DFT results

triclinic Li₂AcAlTeSe₂S [P1] by HSE06 hybrid DFT (remark: doubtful: it includes the strain energy of another functional's geometry) → energy of mixing from Li2AcAlSe3S and Li2AcAlTe3S in the Cm structure 9.132 meV/atom